First-principles data

| Crystal | Space group | Functional | Remark | Result |
|---|---|---|---|---|
| Ag2In2SeS3 | #5 | r2SCAN + SOC | The undoped crystal's own electrons and holes change the coefficient by 10 μV/K or more up to 10¹⁹ per cm³ at 900 K, and the second set's often at heavier doping and lower temperature too. Those values hang on the gap, and on giving electrons and holes the same relaxation time. r2SCAN usually makes a gap too narrow. HSE06 gives these bands a gap of 1.36 eV | 600 K intrinsic carrier concentration 1.5e+16 per cm³; 900 K intrinsic carrier concentration 3.7e+17 per cm³ |
| AgBiO2 | P21/m | r2SCAN + SOC | - | 900 K intrinsic carrier concentration 2e+16 per cm³ |
| YCuPb | P63mc | HSE06 + SOC | - | 300 K intrinsic carrier concentration 4e+20 per cm³; 600 K intrinsic carrier concentration 4.2e+20 per cm³; 900 K intrinsic carrier concentration 4.6e+20 per cm³ |
| InSbTe3 | #160 | HSE06 + SOC | - | 300 K intrinsic carrier concentration 1.1e+18 per cm³; 600 K intrinsic carrier concentration 1e+19 per cm³; 900 K intrinsic carrier concentration 3.2e+19 per cm³ |
| Zr2NiRuBi2 | I-42d | HSE06 + SOC | - | 600 K intrinsic carrier concentration 1e+17 per cm³; 900 K intrinsic carrier concentration 2.1e+18 per cm³ |
| Pt2TeSe3 | #12 | r2SCAN + SOC | The undoped crystal's own electrons and holes change the coefficient by 10 μV/K or more up to 10²⁰ per cm³ at 300 K, up to 10²⁰ at 600 K and up to 10²¹ at 900 K, and the second set's often at heavier doping and lower temperature too. Those values, of which some even have their sign reversed, hang on the gap, and on giving electrons and holes the same relaxation time. r2SCAN usually makes a gap too narrow. HSE06 gives these bands a gap of 0.30 eV | 300 K intrinsic carrier concentration 9.8e+18 per cm³; 600 K intrinsic carrier concentration 5.5e+19 per cm³; 900 K intrinsic carrier concentration 1.3e+20 per cm³ |
| Ba5Sb2O2 | #123 | HSE06 + SOC | - | 600 K intrinsic carrier concentration 1.8e+16 per cm³; 900 K intrinsic carrier concentration 3.7e+17 per cm³ |
| BaSrAg2S2F2 | P4mm | r2SCAN + SOC | - | 900 K intrinsic carrier concentration 2e+15 per cm³ |
| Sb8Se9S3 | #2 | r2SCAN + SOC | The undoped crystal's own electrons and holes change the coefficient by 10 μV/K or more up to 10¹⁸ per cm³ at 900 K, and the second set's often at heavier doping and lower temperature too. Those values hang on the gap, and on giving electrons and holes the same relaxation time. r2SCAN usually makes a gap too narrow. In the DFT code and without spin-orbit coupling, HSE06 gives these bands a gap of 1.48 eV | 600 K intrinsic carrier concentration 3.4e+15 per cm³; 900 K intrinsic carrier concentration 2.4e+17 per cm³ |
| gallium(III) telluride (Ga2Te3) | #109 | r2SCAN + SOC | The undoped crystal's own electrons and holes change the coefficient by 10 μV/K or more up to 10¹⁸ per cm³ at 900 K, and the second set's often at heavier doping and lower temperature too. Those values hang on the gap, and on giving electrons and holes the same relaxation time. r2SCAN usually makes a gap too narrow. HSE06 gives these bands a gap of 1.41 eV | 600 K intrinsic carrier concentration 2.2e+15 per cm³; 900 K intrinsic carrier concentration 1.5e+17 per cm³ |
| LiHoGe | #189 | HSE06 | - | 300 K intrinsic carrier concentration 4e+19 per cm³; 600 K intrinsic carrier concentration 6.7e+19 per cm³; 900 K intrinsic carrier concentration 1.1e+20 per cm³ |
| BaCa2PdO5 | #71 | r2SCAN + SOC | The undoped crystal's own electrons and holes change the coefficient by 10 μV/K or more up to 10²⁰ per cm³ at 300 K, up to 10²¹ at 600 K and up to 10²¹ at 900 K, and the second set's often at heavier doping and lower temperature too. Those values, of which some even have their sign reversed, hang on the overlap, and on giving electrons and holes the same relaxation time. r2SCAN can close a real gap. HSE06 gives these bands a gap of 1.29 eV | 300 K intrinsic carrier concentration 5e+19 per cm³; 600 K intrinsic carrier concentration 1.5e+20 per cm³; 900 K intrinsic carrier concentration 3e+20 per cm³ |